Simulation summary

## Na2PbPa2O7 (Imm2)
r2SCAN + spin-orbit coupling results
valence-band spin splitting: 210 meV
valence-band spin-splitting coefficient α: 0.96 eV Å
energy separation of the spin-split conduction bands: 69 meV
conduction band spin splitting parameter αc: 0.34 eV Å

## Fr2CuScCl6 (Fm-3m)
r2SCAN + spin-orbit coupling results
valence-band spin splitting: 0.00 meV
valence-band spin-splitting coefficient α: 0.00 eV Å
energy separation of the spin-split conduction bands: 0.00 meV
conduction band spin splitting parameter αc: 0.00 eV Å

## Rb2Cd2Po2S (C2/m)
r2SCAN + spin-orbit coupling results
valence-band spin splitting: 0.00 meV
valence-band spin-splitting coefficient α: 0.00 eV Å
energy separation of the spin-split conduction bands: 0.00 meV
conduction band spin splitting parameter αc: 0.00 eV Å

## Ba2Cd(OH)6 (P21/c)
r2SCAN + spin-orbit coupling results
valence-band spin splitting: 0.00 meV
valence-band spin-splitting coefficient α: 0.00 eV Å
energy separation of the spin-split conduction bands: 0.00 meV
conduction band spin splitting parameter αc: 0.00 eV Å

## ordered W0.5Mo0.5S2 (P-6m2)
r2SCAN + spin-orbit coupling results
valence-band spin splitting: 0.00 meV
energy separation of the spin-split conduction bands: 2 meV

## K2InCl4F (P4/mmm)
r2SCAN + spin-orbit coupling results
valence-band spin splitting: 0.00 meV
valence-band spin-splitting coefficient α: 0.00 eV Å
energy separation of the spin-split conduction bands: 0.00 meV
conduction band spin splitting parameter αc: 0.00 eV Å

## In2Ta3Cl9 (C2/m)
r2SCAN + spin-orbit coupling results
valence-band spin splitting: 0.00 meV
valence-band spin-splitting coefficient α: 0.00 eV Å
energy separation of the spin-split conduction bands: 0.00 meV
conduction band spin splitting parameter αc: 0.00 eV Å

## Sr2YPaP4 (P2/m)
r2SCAN + spin-orbit coupling results
valence-band spin splitting: 0.00 meV
valence-band spin-splitting coefficient α: 0.00 eV Å
energy separation of the spin-split conduction bands: 0.00 meV
conduction band spin splitting parameter αc: 0.00 eV Å

## ZnGa2Te2S2 (P1)
r2SCAN + spin-orbit coupling results
valence-band spin splitting: 22 meV
valence-band spin-splitting coefficient α: 0.40 eV Å
energy separation of the spin-split conduction bands: 8 meV
conduction band spin splitting parameter αc: 0.37 eV Å

## Cd3SnBr8 (R-3m)
r2SCAN + spin-orbit coupling results
valence-band spin splitting: 0.00 meV
valence-band spin-splitting coefficient α: 0.00 eV Å
energy separation of the spin-split conduction bands: 0.00 meV
conduction band spin splitting parameter αc: 0.00 eV Å

## guanidinium hexafluorosilicate (SiC2N6H12F6) (C2/m)
r2SCAN + spin-orbit coupling results
valence-band spin splitting: 0.00 meV
valence-band spin-splitting coefficient α: 0.00 eV Å
energy separation of the spin-split conduction bands: 0.00 meV
conduction band spin splitting parameter αc: 0.00 eV Å

## silver monofluoride (AgF) (P-6m2)
r2SCAN + spin-orbit coupling results
valence-band spin splitting: 130 meV
energy separation of the spin-split conduction bands: 0.00 meV

## Sr4SnI4 (C2/m)
r2SCAN + spin-orbit coupling results
valence-band spin splitting: 0.00 meV
valence-band spin-splitting coefficient α: 0.00 eV Å
energy separation of the spin-split conduction bands: 0.00 meV
conduction band spin splitting parameter αc: 0.00 eV Å

## Ra3Co2H12 (P-3m1)
r2SCAN + spin-orbit coupling results
valence-band spin splitting: 0.00 meV
valence-band spin-splitting coefficient α: 0.00 eV Å
energy separation of the spin-split conduction bands: 0.00 meV
conduction band spin splitting parameter αc: 0.00 eV Å

## Fr2NaScBr6 (Fm-3m)
r2SCAN + spin-orbit coupling results
valence-band spin splitting: 0.00 meV
valence-band spin-splitting coefficient α: 0.00 eV Å
energy separation of the spin-split conduction bands: 0.00 meV
conduction band spin splitting parameter αc: 0.00 eV Å

## NaMgAsO4 (I-4)
r2SCAN + spin-orbit coupling results
valence-band spin splitting: 0.00 meV
energy separation of the spin-split conduction bands: 0.00 meV